Simulation summary

reaction Rh(C2H4)2(acac)* → Rh(CH3C(O)CHC(CH2)O)(C2H4)2* + H* on Rh(111) precovered with 10.2 O per nm², 1.57 nm² cell, acac: acetylacetonate by harmonic transition-state theory on RPBE//rev-vdW-DF2 (remark: includes a transfer of charge that depends on the cell, and is probably overstated; may be too fast, as any rise to the separated fragments isn't counted; the reactant is unbound in this method, so this means little) => log10 of the forward rate constant in s⁻¹ (200 °C) -3.0, log10 of the forward rate constant in s⁻¹ (300 °C) -0.3, log10 of the forward rate constant in s⁻¹ (400 °C) 1.6
reaction Ru(Me-amd)2(CO)2* → Ru(Me-amd)2(CO)* + CO* on Ru(10-15) precovered with 5.9 Si per nm², 1.69 nm² cell, Me-amd: N,N'-dimethylacetamidinate by harmonic transition-state theory on rev-vdW-DF2 (remark: this method missed its lab check on clean surfaces' barriers; an adsorbed state may be short-lived; no saddle, as the path falls straight to the products; may be too fast, as any rise to the separated fragments isn't counted) => log10 of the forward rate constant in s⁻¹ (200 °C) 12.6, log10 of the forward rate constant in s⁻¹ (300 °C) 12.6, log10 of the forward rate constant in s⁻¹ (400 °C) 12.6
Al(CH3)Cl2* → Al(CH3)Cl* + Cl* on Al/Cu-terminated η2-CuAl(001) (axes b < c < a) by harmonic transition-state theory on RPBE//rev-vdW-DF2 => log10 of the forward rate constant in s⁻¹ (200 °C) 7.6, log10 of the forward rate constant in s⁻¹ (300 °C) 8.6, log10 of the forward rate constant in s⁻¹ (400 °C) 9.3, log10 of the backward rate constant in s⁻¹ (300 °C, per site at unit coverages) 9.5, log10 of the reaction probability per collision from the gas (300 °C) 0.0
reaction C2* → 2 C* on Al/Co-terminated CoAl(110) precovered with 6.6 AlCl per nm², 0.91 nm² cell by harmonic transition-state theory on optB88-vdW//rev-vdW-DF2 (remark: the same calculation in rev-vdW-DF2 missed its lab check on clean surfaces' barriers) => log10 of the forward rate constant in s⁻¹ (200 °C) -11.8, log10 of the forward rate constant in s⁻¹ (300 °C) -7.5, log10 of the forward rate constant in s⁻¹ (400 °C) -4.5, log10 of the backward rate constant in s⁻¹ (300 °C, per site at unit coverages) -6.9
SiH3CH3* ⟶ SiH2CH3* + H* on a 4.0 nm⁻² Cp-precovered, Si-terminated CoSi2(111) surface, 1.49 nm² cell by harmonic transition-state theory on optB88-vdW//rev-vdW-DF2 (remark: the same calculation in rev-vdW-DF2 missed its lab check on clean surfaces' barriers; the layer has a lower arrangement that the search missed; the barrier may be too high, as the path starts above the reactants' lowest state; the saddle is mainly another motion than the bond's breaking) => log10 of the forward rate constant in s⁻¹ (200 °C) -2.9, log10 of the forward rate constant in s⁻¹ (300 °C) -0.4, log10 of the forward rate constant in s⁻¹ (400 °C) 1.3, log10 of the reaction probability per collision from the gas (300 °C, if the layer doesn't block it) -11.9
the reaction HCOOH* → CHOH* + O* on Mo(321) precovered with 1.8 acac per nm², 1.67 nm² cell, acac: acetylacetonate by harmonic transition-state theory on r2SCAN+rVV10//rev-vdW-DF2 (remark: the same calculation in rev-vdW-DF2 missed its lab check on clean surfaces' barriers; the layer has a lower arrangement that the search missed) => log10 of the forward rate constant in s⁻¹ (200 °C) 6.6, log10 of the forward rate constant in s⁻¹ (300 °C) 7.7, log10 of the forward rate constant in s⁻¹ (400 °C) 8.5, log10 of the backward rate constant in s⁻¹ (300 °C, per site at unit coverages) -3.1
*Ni(CH2CHCH2)(CH2CHCH) → *Ni(CH2CHCH2) + *CH2CHCH on the Al-terminated (100) facet of NiAl by harmonic transition-state theory on optB88-vdW//rev-vdW-DF2 (remark: the same calculation in rev-vdW-DF2 missed its lab check on barriers) => log10 of the forward rate constant in s⁻¹ (200 °C) 7.8, log10 of the forward rate constant in s⁻¹ (300 °C) 8.8, log10 of the forward rate constant in s⁻¹ (400 °C) 9.5, log10 of the backward rate constant in s⁻¹ (300 °C, per site at unit coverages) 5.1
the reaction Ir(Me-amd)(CO)2* + O* → Ir(CH3NC(CH3)NCH2)(CO)2* + OH* on Ir(111) precovered with 7.4 O per nm², 1.61 nm² cell, Me-amd: N,N'-dimethylacetamidinate by harmonic transition-state theory on RPBE//rev-vdW-DF2 (remark: may be too fast, as any rise to the separated fragments isn't counted) => log10 of the forward rate constant in s⁻¹ (200 °C, per site at unit coverages) 10.6, log10 of the forward rate constant in s⁻¹ (300 °C, per site at unit coverages) 11.3, log10 of the forward rate constant in s⁻¹ (400 °C, per site at unit coverages) 11.9
reaction Ru(acac)2* → Ru(CH3C(O)CHC(CH2)O)(acac)* + H* on Al/Ru-terminated RuAl(110), acac: acetylacetonate by harmonic transition-state theory on rev-vdW-DF2 (remark: this method missed its lab check on barriers) => log10 of the forward rate constant in s⁻¹ (200 °C) 9.5, log10 of the forward rate constant in s⁻¹ (300 °C) 10.3, log10 of the forward rate constant in s⁻¹ (400 °C) 10.9, log10 of the backward rate constant in s⁻¹ (300 °C, per site at unit coverages) 9.6
elementary step Al(CH3CH(CH2)CH3)3F(ads) → Al(CH3CH(CH2)CH3)3(ads) + F(ads) on ZrAl3(110) (D0₂₃ structure, Al termination) by harmonic transition-state theory on rev-vdW-DF2 (remark: this method missed its lab check on barriers; only an estimate, as no saddle converged; a reactant or product has no intact minimum) => log10 of the forward rate constant in s⁻¹ (200 °C) 4.3, log10 of the forward rate constant in s⁻¹ (300 °C) 5.8, log10 of the forward rate constant in s⁻¹ (400 °C) 6.9
the reaction Cu(acac)2* → Cu(acac)* + acac* on Al/Cu-terminated θ-CuAl2(101), acac: acetylacetonate by harmonic transition-state theory on rev-vdW-DF2 (remark: this method missed its lab check on barriers; it probably has a faster way to split; no saddle was found on the path; further bonds break past the saddle) => log10 of the forward rate constant in s⁻¹ (200 °C) 13.0, log10 of the forward rate constant in s⁻¹ (300 °C) 13.1, log10 of the forward rate constant in s⁻¹ (400 °C) 13.1, log10 of the backward rate constant in s⁻¹ (300 °C, per site at unit coverages) 9.3, log10 of the reaction probability per collision from the gas (300 °C) 0.0
the reaction ScBr3* + SiH3* → ScBr2* + SiH3Br* on Sc/Si-terminated ScSi(010) (axes c < a < b) by harmonic transition-state theory on r2SCAN+rVV10//rev-vdW-DF2 (remark: the same calculation in rev-vdW-DF2 missed its lab check on barriers; no saddle, and the path may rise further) => log10 of the forward rate constant in s⁻¹ (200 °C, per site at unit coverages) -9.9, log10 of the forward rate constant in s⁻¹ (300 °C, per site at unit coverages) -6.1, log10 of the forward rate constant in s⁻¹ (400 °C, per site at unit coverages) -3.4, log10 of the backward rate constant in s⁻¹ (300 °C, per site at unit coverages) 9.0
surface reaction Al(N(CH3)2)2(ads) + Ti(CH3)Cl3(ads) → Al(N(CH3)2)2Cl(ads) + Ti(CH3)Cl2(ads) on Al-terminated Al3Ti(110) by harmonic transition-state theory on optB88-vdW//rev-vdW-DF2 (remark: the same calculation in rev-vdW-DF2 missed its lab check on barriers) => log10 of the forward rate constant in s⁻¹ (200 °C, per site at unit coverages) 6.5, log10 of the forward rate constant in s⁻¹ (300 °C, per site at unit coverages) 7.6, log10 of the forward rate constant in s⁻¹ (400 °C, per site at unit coverages) 8.3, log10 of the backward rate constant in s⁻¹ (300 °C, per site at unit coverages) 8.0
reaction NiCp(NO)* + H* → Ni(NO)* + CpH* on Ni/Si-terminated NiSi(111) precovered with 2.6 H per nm², 1.16 nm² cell by harmonic transition-state theory on optB88-vdW//rev-vdW-DF2 (remark: the same calculation in rev-vdW-DF2 missed its lab check on clean surfaces' barriers; the layer rearranges into a higher form than its reference, and a lower one may exist; a lower path, on which other bonds change too, may exist; only an estimate, as no saddle converged; may be too fast, as any rise to the separated fragments isn't counted; further bonds break past the saddle) => log10 of the forward rate constant in s⁻¹ (200 °C, per site at unit coverages) -6.9, log10 of the forward rate constant in s⁻¹ (300 °C, per site at unit coverages) -3.3, log10 of the forward rate constant in s⁻¹ (400 °C, per site at unit coverages) -0.7